With PET-MAD-S 1.6 (machine-learned potential), we obtain for LaY2In [P4/mmm] a formation energy from the elements of -0.33 eV per atom. Calculations on Ba2C3 [Pnnm] with GGA-PBEsol yield a formation energy from the elements of -0.02 eV per atom. With HSE, we obtain for Sr2TiAlO6 [Fm-3m] a formation energy from the elements of -2.91 eV per atom. Calculations on TaPt2S3Se3 [P3m1] with r2SCAN+D3(BJ) yield a formation energy from the elements of -0.66 eV per atom. With GGA-PBEsol, we obtain for In2GaSb3 [Cmc21] a formation energy from the elements of -0.07 eV per atom. Calculations on AuAlSe2 [P-4m2] with DFT-LDA yield a formation energy from the elements of -0.31 eV per atom. Calculations on Sc3Y2GaN6 [P3m1] with r²SCAN yield a formation energy from the elements of -1.62 eV per atom. With DFT-LDA, we obtain for BaSrPb2O6 [Imm2] (remark: doubtful: it includes the strain energy of another functional's geometry) a formation energy from the elements of -2.04 eV per atom. With WC, we obtain for BaAg2Sn [R-3m] a formation energy from the elements of -0.34 eV per atom. Calculations on Mo3Cu [Immm] with r2SCAN+SOC yield a formation energy from the elements of 0.28 eV per atom. With r²SCAN, we obtain for NbZrCu2 [P4mm] a formation energy from the elements of 0.02 eV per atom. With HSE, we obtain for TiMoCN [P-6] (remark: doubtful: it includes the strain energy of another functional's geometry) a formation energy from the elements of -0.50 eV per atom. Calculations on trititanium aluminide [I4/mmm] with r²SCAN yield a formation energy from the elements of -0.28 eV per atom. Measurements on Ti3Al (ε) find a formation enthalpy of -110 kJ/mol. Calculations on NbSi4C5 [P3m1] with PET-OMat-S (machine-learned potential) yield a formation energy from the elements of -0.09 eV per atom. With LAK, we obtain for ordered Ta1.5Nb1.5Ir [Pmm2] (remark: doubtful: it includes the strain energy of another functional's geometry) a formation energy from the elements of -0.57 eV per atom. Calculations on In3Ga2Al2P7 [I-4m2] with PET-OMAD-S (machine-learned potential) yield a formation energy from the elements of -0.35 eV per atom.